Simulation summary

Ag2ZnSnS4 in I-42m / hybrid DFT (HSE06) / energy of formation: -0.5 eV per atom
Ca2Sc2Sn2O in I4/mmm, tetragonal / r²SCAN+rVV10 / energy of formation: -1.6 eV per atom